TiSiO4 (#65), ε_biax = +1% in the (001) plane by MACE-MPA-0+D3(BJ) (machine-learned potential) → average volume per atom 9.2 A^3/atom
BaSrHf2O6 (#38) by r2SCAN meta-GGA (remark: doubtful) → average volume per atom 14.1 A^3/atom